Computed values

Formula; Case; Method; Ground-state Bader charge of Mo [e]; q_Bader(Mo) with the core hole (hole charge included) [e]
Mo(110) (clean surface); "surface Mo atom (bonded to 10 Mo, and to N of the adsorbate; 0.1 Å above the adsorbate-free surface's top heavy atom) beside intact adsorbed NH3, adsorbate coverage of 0.89 per nm²"; r2SCAN on r2SCAN+rVV10 geometries; 0.20; -0.24